When orthorhombic SbSc<sub>7</sub>Se<sub>5</sub> (Cmcm) is calculated with r²SCAN+rVV10 (remark: the magnetic order is undecided), the net magnetic moment μ is 0.07 Bohr magnetons per atom.
We ran r²SCANh on triclinic Ni<sub>36</sub>O<sub>40</sub>RhZn<sub>3</sub> (P-1) (remark: the magnetic order is undecided) and found that its net magnetic moment μ is 0.09 Bohr magnetons per atom.